| Formula | Space group | Case | Method | Remark | Result |
|---|---|---|---|---|---|
| BaEu2Cu6Al3 | C2/m | +2.4% biaxial strain in the (010) plane | HSE06 | - | magnetic moment 1.26 μB/atom |
| Zn<sub>2</sub>SrK<sub>2</sub>Se<sub>3</sub>S | P1 | ordering with P1 symmetry, 41% of pairs unlike | PBEsol | doubtful: it relaxed to a cell whose proportions differ from the given one's by over 8% | calculated band-gap energy 1.62 eV |
| MoTa<sub>4</sub> | R-3m | - | PBEsol | - | density of states within about 0.2 eV of the Fermi energy 1.053 states/eV per atom; polycrystalline shear modulus in the Voigt-Reuss-Hill approximation 72.56 GPa; modulus of elasticity (Hill average) 196.2 GPa; C11 310.1 GPa; C12 181.8 GPa; C13 167.7 GPa |
| Al<sub>2</sub>CoIr<sub>2</sub>FeNb<sub>2</sub> | P-4m2 | - | HSE06 | doubtful | calculated band-gap energy 0.32 eV |